{"formula": "MoO2Br2 on Si-terminated tetragonal MoSi2(112)", "xc": "RPBE//rev-vdW-DF2", "remark": "the same calculation in rev-vdW-DF2 missed its lab check on binding energies; some starts fell apart, so it may be short-lived", "harmonic free energy of adsorption at 10 Pa and 200 °C [eV]": 0.00, "harmonic free energy of adsorption at 10 Pa and 300 °C [eV]": 0.29, "harmonic free energy of adsorption at 10 Pa and 400 °C [eV]": 0.57}
{"formula": "the gas-phase dissociative ionization e⁻ + HiPr-fmd → iPr-fmd + H⁺ + 2 e⁻", "case": "parent molecule: N,N'-diisopropylformamidine", "xc": "ωB97M-V//ωB97X-D3(BJ)", "thermodynamic threshold (T = 0 K) [eV]": 17.53}
{"formula": "(-111) face of bare monoclinic HfO2", "case": "ordered monolayer of the carboxylic acid C3H6O2 (R-COOH → RCOO* + H*, R = ethyl, H* on a surface anion)", "xc": "rev-vdW-DF2", "remark": "this kind of calculation missed its lab check", "optimal packing density in terms of energy per molecule, comparing 2.29 and 4.58 [molecules/nm²]": 2.29}
{"formula": "Cl-terminated Si(001)-(2×1)", "case": "reaction AsH3(g) + Cl* → AsH2* + HCl(g) (exchange with a surface group; the two bonds swap partners) at a surface Ge atom next to Ge, A = 2.36 nm² per surface cell", "xc": "ωB97M-V//r2SCAN+rVV10", "remark": "not checked against measurements; includes a rearrangement after desorption", "overall energy barrier including desorption (largest rise from any state to a later one) [eV]": 0.87}
{"formula": "clean W(110) surface", "case": "tetrakis(ethylmethylamido)hafnium adsorbed on a full inhibitor layer of butylphosphonic acid (bound by BuPO3H2 → PC4H10O3* + ½ H2; 5.4 per nm²), less one molecule per cell,, A = 1.48 nm² per cell", "xc": "rev-vdW-DF2//r2SCAN+rVV10", "remark": "not checked against measurements; the reference layer relaxed to a lower form", "molecular ΔE_ads (negative for binding) [eV]": -0.61}
{"formula": "the gas-phase reaction ZnCl2(thf) → ZnCl2 + THF", "case": "thf: tetrahydrofuran", "xc": "a collision-limit estimate on PBE0-D3(BJ)", "remark": "not checked against measurements", "log10 of an upper bound on the high-pressure rate constant in s⁻¹ at 200 °C": 9.3, "log10 of an upper bound on the high-pressure rate constant in s⁻¹ at 300 °C": 10.7, "log10 of an upper bound on the high-pressure rate constant in s⁻¹ at 400 °C": 11.7}
{"formula": "gas-phase reaction Ge(GeH3)Cl3 → GeCl3 + GeH3", "xc": "a collision-limit estimate on r2SCAN-D4//PBE0-D3(BJ)", "remark": "not checked against measurements", "log10 of an upper bound on the high-pressure rate constant in s⁻¹ at 200 °C": -10.2, "log10 of an upper bound on the high-pressure rate constant in s⁻¹ at 300 °C": -5.2, "log10 of an upper bound on the high-pressure rate constant in s⁻¹ at 400 °C": -1.7}
{"formula": "(2×2)-O/Ru(0001) (0.25 ML, hcp hollow)", "case": "surface O atom (bonded to Ru, and to Si of the adsorbate; 0.8 Å above the adsorbate-free surface's top heavy atom) beside reacted SiH2I2 (split into HISi (on O and Ru), H (on Ru) and I (on Ru)), adsorbed at an areal density of 0.99/nm²", "xc": "PBEsol ΔSCF on r2SCAN+rVV10 geometries", "remark": "its lab check passed, but had no case like this; other products may be lower", "EB(O 1s) (EF = 0, calibrated to one experimental line) [eV]": 529.45}
{"formula": "gaseous SnH2I2", "case": "name: dihydridodiiodotin", "xc": "ωB97X-D3(BJ)", "center–ligand internuclear distance R(Sn–H) [Å]": 1.693, "center–ligand internuclear distance R(Sn–I) [Å]": 2.630, "angle H-Sn-H [degrees]": 114, "angle H-Sn-I [degrees]": 109, "angle I-Sn-I [degrees]": 108}
{"formula": "NiZnSb", "sg": "F-43m", "case": "averaged over orientations, single crystal with fully diffuse surfaces", "xc": "PBEsol + a Boltzmann size-effect model", "remark": "not checked against measurements; its bulk resistivity comes from a calculation that missed its lab check", "electrical resistivity as a 5 nm thin film at 295 K [uOhm cm]": 16.8, "electrical resistivity as a 10 nm thin film at 295 K [uOhm cm]": 12.3, "electrical resistivity as a 20 nm thin film at 295 K [uOhm cm]": 9.94, "electrical resistivity as a 50 nm thin film at 295 K [uOhm cm]": 8.48}
{"formula": "substitutional C at the O site in an amorphous SiO2 stack between Ru(0001) electrodes with 1.1 extra O/nm²", "case": "distance to the outermost electrode plane 1.1 Å, interface 1, neighbours: 1 Ru, 1 Si, sheet density 10.5×10¹³ cm⁻²", "xc": "HSE06", "remark": "one site in one model; the defect moves or rebonds away from this site; run without spin", "number of electrons transferred from the defect to the electrode (Bader)": -0.01, "Bader charge on C [e]": -1.29}
{"formula": "hydroxylated monoclinic ZrO2(-111) facet bearing 4.5 bridging OH groups per square nanometer", "case": "reaction O-H* + MoOF4 → O-MoOF3* + HF, A = 1.33 nm² per cell", "xc": "r2SCAN+rVV10", "H–F separation at the saddle point for the bond that forms [Å]": 1.03, "Mo–O separation at the saddle point for the bond that forms [Å]": 1.91, "dTS(O–H) of the bond cleaved in the reaction [Å]": 1.38, "dTS(Mo–F) of the bond cleaved in the reaction [Å]": 2.27, "lower bound on ν_imag of the transition state [1/cm]": 228, "zero-point vibrational energy (ZPVE) correction to the transition-state energy vs separated reactants [eV]": -0.04}